Computed values

bare W(110) surface, trimethylaluminium adsorbed on a full inhibitor layer of butanethiol (bound by BuSH → C4H9* + S* + ½ H2; 2.7 per nm²), less one molecule per cell,, A = 1.48 nm² per cell | transition-state theory on r2SCAN+rVV10 (remark: not checked against measurements; with estimated vibrations) | Arrhenius activation energy of molecular desorption (250 °C): 1.91 eV | log10 of the prefactor of molecular desorption in s⁻¹ (250 °C): 19.3 | log10 of the rate constant of molecular desorption in s⁻¹ (150 °C): -3.5 | log10 of the rate constant of molecular desorption in s⁻¹ (250 °C): 0.9 | log10 of the rate constant of molecular desorption in s⁻¹ (350 °C): 3.8
reaction of SiH(CH<sub>3</sub>)<sub>3</sub> with CH<sub>3</sub>OH to form SiH(CH<sub>3</sub>)<sub>2</sub>(OCH<sub>3</sub>) and CH<sub>4</sub> in the gas phase | ωB97X-D3(BJ) | activation entropy at 298 K and 1 bar (from separated reactants, singlet path): -154.2 J/(mol K) | zero-point contribution to the activation enthalpy (from separated reactants, singlet path): -4.2 kJ/mol
dissociation of adsorbed IrH(PF<sub>3</sub>)<sub>4</sub> into adsorbed Ir(PF<sub>3</sub>)<sub>4</sub> and H on Ir(111) | optB88-vdW//rev-vdW-DF2 (remark: this method puts whole depositions too far uphill) | reaction energy (each species adsorbed separately): -0.82 eV
heavily Bi-doped 4H-SiC (P6_3mc) with 2.08% substitution on the Si sublattice (1.0×10²¹ cm⁻³), charge-neutral periodic doping, quasicubic site bonded to 4 carbon atoms, cell fixed to the undoped r2SCAN lattice, dopant site symmetry 3m, no spin-orbit interaction | HSE06 on r2SCAN geometries (remark: not checked against measurements) | calculated band gap of the undoped host: 3.136 eV
intermediate formed when AlF<sub>3</sub> undergoes gas-phase ligand exchange with TiCl<sub>4</sub> to yield AlClF<sub>2</sub> and TiCl<sub>3</sub>F, 2S+1 = 1, both reactant-side and product-side bonds present | r2SCAN-D4//ωB97X-D3(BJ) (remark: not checked against measurements) | enthalpy at 298 K relative to the separated reactants: -95.7 kJ/mol
a-InGaZnO<sub>4</sub> model prepared by cooling at 3 K/ps, O atom (neighbours Zn at 1.96 Å (which has 4 O), In at 2.04 Å (6 O), In at 2.09 Å (6 O); 2.54 Å from the defect) at interstitial H (charge -1; as H on metal; nearest metals Ga at 1.7 Å, Zn at 1.8 Å, Ga at 2.5 Å, In at 2.9 Å and In at 3.2 Å) | LAK on r2SCAN geometries (remark: such values missed their lab check; a learned potential made the glass; usually not the lowest form at this charge) | quadrupole coupling C_Q of ¹⁷O: 4.02 MHz | field-gradient asymmetry η: 0.33
gas-phase SiH<sub>2</sub>FCl fragmenting into SiHFCl and atomic hydrogen | ωB97M-V//ωB97X-D3(BJ) (remark: not checked against measurements) | bond dissociation energy at 0 K: 4.00 eV
Rh (Fm-3m, #225), free-standing 0.19 nm thick (100) film, 1-atom-thick layer | PBEsol on rescaled r2SCAN geometries | largest atomic magnetic moment: 1.32 μB | net sum of the atomic magnetic moments (per 1-atom cell): 1.32 μB
Ge(110) surface with all other surface sites capped by H, reaction Cl* + H* → HCl(g) (recombinative desorption) at two bonded surface atoms (Ge-Cl and Sn-H), A = 1.36 nm² per surface cell | RPBE//r2SCAN+rVV10 (remark: not checked against measurements) | reaction energy (to the separated products): 0.86 eV | reaction energy (to the adsorbed products, before desorption): 1.01 eV | desorption energy of the gaseous product: -0.14 eV
amorphous SiO<sub>2</sub> with 4.1 OH/nm², reaction O-H* + O-SiCl3* → (O)2SiCl2* + HCl (later ligand exchange; following O-H* + SiCl4 → O-SiCl3* + HCl; the grafted Si is bonded to one O of the surface), A = 1.45 nm² per surface cell | HSE06-D3(BJ)//r2SCAN+rVV10 (remark: not checked against measurements; one patch of a glass that a learned potential made) | reaction energy (to the separated products): 0.44 eV | reaction energy (to the adsorbed products, before desorption): 0.18 eV | desorption energy of the gaseous product: 0.26 eV
wurtzite GaN with 25% Mg and 8.33% W on the cation sublattice, zero external stress, random alloy modelled by one Ga<sub>32</sub>Mg<sub>12</sub>W<sub>4</sub>N<sub>48</sub> SQS | DFT-LDA (remark: not checked against measurements; the gap is narrow, which makes responses unsure) | static permittivity perpendicular to c (at fixed strain): 11.68 | static permittivity along c (at fixed strain): 13.03
reaction in water in which H<sub>2</sub>O<sub>2</sub>, acting with the H<sub>3</sub>O⁺ cation, oxidizes the Ga–As bond of Ga(OH)<sub>2</sub>(H<sub>2</sub>O)-AsH<sub>2</sub> (a molecular model of GaAs), 3 extra waters included explicitly, relative to the preassociated etchant at 1 M, multistep oxidation path | r2SCAN-D4/SMD//B3LYP-D4 (remark: this method missed its lab check; the change with temperature is unreliable; B3LYP-D4 and ωB97M-V disagree, so the saddle may be misplaced; the metal has fewer neighbors than in many solids, so may react far more easily than its film; the metal may hold too few waters; ωB97M-V's barriers on metals are below measured ones) | log10 of the Eyring rate per bond in s⁻¹ (80 °C, 1 mol/L of preassociated etchant): 3.7
Cu2O(100) with 5.6 bridging OH per nm² (a model of copper's native oxide), carrying the product of O-H* + MoCl5 → O-MoCl4* + HCl, reaction MoCl4* + H2 → MoHCl3* + HCl, supercell area 1.43 nm², p<sub>gas</sub> = 10 Pa | transition-state theory on optB88-vdW//r2SCAN+rVV10 (remark: not checked against measurements; a lower path may exist) | log10 of the net rate per site in s⁻¹, ignoring competing reactions (150 °C): -11.4 | log10 of the net rate per site in s⁻¹, ignoring competing reactions (250 °C): -8.7 | log10 of the net rate per site in s⁻¹, ignoring competing reactions (350 °C): -6.9 | log10 of the net rate per site in s⁻¹, ignoring competing reactions (450 °C): -5.6
amorphous 2:2:1 indium-gallium-zinc oxide, Zn atom (bonded to 4 O; to 5 O without the defect; 2.36 Å from the defect) at interstitial H (charge +1; as a hydroxyl; nearest metals Ga at 2.3 Å, Ga at 2.3 Å, Zn at 2.4 Å, Zn at 2.5 Å and In at 2.6 Å) | r2SCAN meta-GGA (remark: such values missed their lab check; a learned potential made the glass; includes a lasting rearrangement of the glass) | quadrupole coupling C_Q of ⁶⁷Zn: 23.0 MHz | field-gradient asymmetry η: 0.42
an O vacancy in amorphous In-Zn oxide (In:Zn = 1:5), mean over samples | r2SCAN + transition-state theory (remark: a learned potential made the glass; not checked against measurements) | log10 of the defect's diffusivity in cm²/s (charge +2, at 100 °C): -17.3 | log10 of the defect's diffusivity in cm²/s (charge +2, at 200 °C): -13.9 | log10 of the defect's diffusivity in cm²/s (charge +2, at 300 °C): -11.7 | log10 of the defect's diffusivity in cm²/s (charge +2, at 400 °C): -10.1
Mo<sub>2</sub>Cl<sub>10</sub> (solid), molecular crystal, sp. gr. C2/m, Z(primitive) = 3 | rev-vdW-DF2 (remark: the crystal's electronic state is unsure) | mean Mo-Cl bond length: 2.353 Å | shortest intermolecular Cl-Cl contact: 3.48 Å | shortest intermolecular Mo-Cl contact: 4.21 Å
polar o-phase of HfO<sub>2</sub> (space group Pca2_1) doped with Ta at 12.5% of cation sites and charge-balanced by vacancies on 3.12% of cation sites, zero external stress, random alloy modelled by one Hf<sub>27</sub>Ta<sub>4</sub>O<sub>64</sub> SQS | r2SCAN+rVV10 | mean static permittivity (at fixed strain): 22.9 | static permittivity along the long axis a (at fixed strain): 20.0 | static permittivity along b (at fixed strain): 25.0 | static permittivity along the polar axis c (at fixed strain): 23.5
bare Cu(111) surface, bis(ethylcyclopentadienyl)ruthenium adsorbed on a full inhibitor layer of benzenethiol (bound by PhSH → C6H5S* + ½ H2; 5.4 per nm²), less one molecule per cell,, A = 1.48 nm² per cell | r2SCAN+rVV10 (remark: not checked against measurements) | molecular adsorption energy (negative if bound): -0.61 eV
Al (Fm-3m, #225), (354) surface plane, unreconstructed (111) vicinal | LDA on rescaled PBEsol geometries (remark: not checked against measurements) | work function: 4.29 eV; vs experiment: Al (Fm-3m): work function = 4.08 eV (approximate, electrode metal)
polar orthorhombic (Pca21) HfO2 with Al on 3.12% of the cation sites and Nb on 3.12% of the cation sites, stress-free, one quasi-random Hf30AlNbO64 cell | DFT-LDA (remark: not checked against measurements) | mean optical permittivity: 5.19
dissociation of adsorbed MoOCl<sub>2</sub> into adsorbed MoCl<sub>2</sub> and O on Mo(110) | harmonic transition-state theory on optB88-vdW//rev-vdW-DF2 (remark: the same calculation in rev-vdW-DF2 missed its lab check on barriers; the saddle has no imaginary mode on a rigid slab) | log10 of the forward rate constant in s⁻¹ (200 °C): 10.3 | log10 of the forward rate constant in s⁻¹ (300 °C): 10.6 | log10 of the forward rate constant in s⁻¹ (400 °C): 10.9 | log10 of the backward rate constant in s⁻¹ (300 °C, per site at unit coverages): 4.4
one Li adatom on free-standing monolayer 1H-MoS<sub>2</sub> with two S vacancies, one per face at the closest possible separation, under 4% biaxial tensile strain | r2SCAN+rVV10 (remark: this method missed its lab check) | binding energy (at its deepest site, against the free atom, positive if bound): 2.95 eV | energy relative to the free atom (at the transition state for passing through): -0.38 eV | energy relative to bulk Li (at its deepest site): -1.33 eV | energy relative to bulk Li (at the transition state for passing through): 1.24 eV | energy relative to an adatom on the pristine sheet (at its deepest site): -0.42 eV | energy relative to an adatom on the pristine sheet (at the transition state for passing through): 2.15 eV
Al7InN8 (Cm, No. 8), Er incorporated on the In sublattice, alloy with ordered site occupancies | r2SCAN meta-GGA | unpaired electrons outside 4f shells (charge +1): 1 | unpaired electrons outside 4f shells (charge 0): 0.0
hexagonal Cu<sub>3</sub>P, r²SCAN geometry | r2SCAN meta-GGA | product ρλ of resistivity and mean free path (constant mean free path, along a): 64.5 ×10⁻¹⁶ Ω m² | product ρλ of resistivity and mean free path (constant mean free path, along c): 74.8 ×10⁻¹⁶ Ω m² | product ρλ of resistivity and mean free path (constant mean free path, from the conductivity's mean over directions): 67.6 ×10⁻¹⁶ Ω m²
argon–cobalt neutral-atom pair in isolation, spin-polarized (unrestricted), lowest state found | scalar-relativistic r2SCAN | expectation value of S² (1.1 Å apart): 0.75 | expectation value of S² (1.2 Å apart): 0.76 | expectation value of S² (1.3 Å apart): 0.76 | expectation value of S² (1.4 Å apart): 0.76 | expectation value of S² (1.5 Å apart): 0.79 | expectation value of S² (1.6 Å apart): 0.89
potassium–thallium neutral-atom pair in isolation, lowest-energy state found, μ > 0 for Tl(δ+) polarity | scalar-relativistic r2SCAN | dipole moment (0.3 Å apart): 3.09 D | dipole moment (0.35 Å apart): 3.25 D | dipole moment (0.4 Å apart): 2.34 D | dipole moment (0.45 Å apart): -0.88 D | dipole moment (0.5 Å apart): -2.23 D | dipole moment (0.6 Å apart): -4.02 D
gaseous Bi(SiH3), name: (silyl)bismuth | r2SCAN-D4//ωB97X-D3(BJ) (remark: not checked against measurements) | vertical ionization energy: 7.88 eV | adiabatic ionization energy: 7.73 eV | vertical electron affinity: 1.46 eV | adiabatic electron affinity: 1.56 eV | anion vertical detachment energy: 1.61 eV
process e⁻ + MoCl<sub>4</sub>(OH) → MoCl<sub>4</sub>⁻ + OH (DEA, gas phase) | B2GP-PLYP-D3(BJ)//ωB97X-D3(BJ) (remark: not checked against measurements) | thermochemical threshold energy at 0 K: -0.05 eV
TiO<sub>2</sub>(101) (anatase, initially bare) after HCl adsorption to a surface coverage of 0.9 per square nanometer, surface area of 1.16 nm² per cell | r2SCAN+rVV10 | highest occupied level of the slab (relative to vacuum): -7.84 eV | lowest unoccupied level of the slab (relative to vacuum): -5.27 eV
thermal ALD of Ni<sub>2</sub>Si on Ni-terminated δ-Ni<sub>2</sub>Si(100) (b < a < c setting) using Ni(PF<sub>3</sub>)<sub>4</sub> followed by SiH<sub>4</sub>, doses: 10 Pa for 2 s then 100 Pa for 10 s, with 5 s purges | a mean-field microkinetic model on r2SCAN+rVV10//rev-vdW-DF2 (worse than guessing on published processes) (remark: this model missed its lab check; growth from the precursor alone may be false; saturation is unsure, as dense layers rebuild the surface; unlimited, CVD-like growth from an endless supply of gas, off the film's composition) | net Ni growth per cycle (400 °C): 0.92 atoms/nm² | net Si growth per cycle (400 °C): 1.8 atoms/nm²
gas-phase reaction e + GeH<sub>2</sub>(C<sub>2</sub>H<sub>4</sub>) → GeH(C<sub>2</sub>H<sub>4</sub>) + H⁺ + 2e | CCSD(T)//ωB97X-D3(BJ) (remark: not checked against measurements) | thermochemical threshold energy at 0 K: 16.53 eV
gas-phase dissociative electron attachment e⁻ + n-C3F7OCF=CF2 → CF3CFCF2OCFCF2 + F⁻, parent molecule: perfluoro(propyl vinyl ether) | PBE0-D3(BJ)//ωB97X-D3(BJ) (remark: not checked against measurements) | thermochemical threshold energy at 0 K: 1.57 eV